Simulation summary

baddeleyite (ZrO$_2$), C incorporated on the O sublattice, O site surrounded by 3 Zr atoms averaging 2.09 Å away, m$_{tot}$(q = +5) = 1 μB, m$_{tot}$(q = +4) = 0 μB, q = +5 not in its ground-state configuration; DD-r2SCAN (remark: it has rearranged away from the named sites; one charge is never the lowest (negative U)); (4+/5+) charge transition level above the VBM: 1.74 eV; (4+/5+) charge transition level below the CBM: 4.27 eV
gas-phase ligand exchange Hf(N(CH3)2)3Cp + AlH3 → HfH(N(CH3)2)3 + AlH2Cp; ωB97M-V//ωB97X-D3(BJ); Eckart tunnelling factor κ at 100 °C for the highest TS: 1; Eckart tunnelling factor κ at 200 °C for the highest TS: 1; Eckart tunnelling factor κ at 300 °C for the highest TS: 1; Eckart tunnelling factor κ at 400 °C for the highest TS: 1
glassy Ga$_2$O$_3$, O atom (bonded to 3 Ga; 3.82 Å from the defect) at an O vacancy (charge 0; the missing O was bonded to 4 Ga; nearest metals Ga at 1.2 Å, Ga at 1.7 Å, Ga at 2.2 Å, Ga at 2.5 Å and Ga at 3.5 Å); HSE06 on r2SCAN geometries (remark: such values missed their lab check; a learned potential made the glass); ¹⁷O quadrupolar coupling constant C_Q: 4.99 MHz
W(110)/wz-Al$_{0.67}$Sc$_{0.33}$N(0001)/W(110) heterostructure under short-circuit conditions, 8 cation planes thick, ordered alloy with zigzag chains of the rarer cation, bcc W strained to fit the film, abrupt single-domain model, with 1 N added for each outermost cation at its top interface, polarized away from the top interface; LDA on r2SCAN+rVV10 geometries (remark: the same calculation in HSE06 missed its lab check; an electrode reconstructed); conduction-band offset from the electrode Fermi level (P away from the interface): 1.96 eV; n-type SBH (polarization into the interface): 0.99 eV; p-type Schottky barrier with polarisation pointing away from the interface: 0.51 eV; Schottky barrier for holes Φ$_{Bp}$ (P toward the contact): 1.48 eV
RuAl [Pm-3m], Y on Ru's site, rich limits set by the pure elements or spontaneous vacancies, ignoring other compounds; optB86b-vdW on r2SCAN geometries (remark: not checked against measurements); dissolution energy of Y from bulk Y (Ru-rich): 1.40 eV; dissolution energy of Y from bulk Y (Al-rich): 0.14 eV
As-site-doped AlAs (F-43m) with 6.8×10²⁰ S atoms per cm³ (3.12% of that sublattice), neutral dopants in a periodic supercell, undoped r2SCAN lattice parameters, without SOC; HSE06 on r2SCAN geometries (remark: not checked against measurements); number of free electrons per dopant atom: 1; calculated E$_g$ (undoped host): 2.086 eV
gaseous MoCpH, name: (cyclopentadienyl)hydridomolybdenum; G0W0@ωB97X-D3(BJ)//ωB97X-D3(BJ) (remark: not checked against measurements; a ground state's spin is unsure); E$_B$ of occupied level 13 (numbered from the HOMO, degenerate levels grouped): 18.4 eV; E$_B$ of occupied level 14 (numbered from the HOMO, degenerate levels grouped): 22.9 eV; E$_B$ of occupied level 15 (numbered from the HOMO, degenerate levels grouped): 27.2 eV
cubic In$_2$O$_3$, Hf–Zn complex (Hf$_{In}$–Zn$_{In}$), charge +1, spin 1/2, on the In site with 6 O at a mean 2.19 Å and the In site with 6 O at a mean 2.19 Å, about C1 symmetry, nucleus: O with 1 Zn at 2.08 Å and 3 In at 2.24 to 2.43 Å, with the most spin; hybrid DFT (HSE06) (remark: a lower, rearranged state exists); isotropic hyperfine parameter a for ¹⁷O: -47.0 MHz; anisotropic ¹⁷O hyperfine coupling constant b (A∥ = a + 2b): -81.1 MHz; eQV_zz/h at the ¹⁷O nucleus: -9.44 MHz; quadrupolar asymmetry parameter η$_Q$: 0.12; spin density integrated over the atom's Voronoi cell: 0.521 electrons; s-projected spin magnetization within the atom's PAW sphere: 0.010 electrons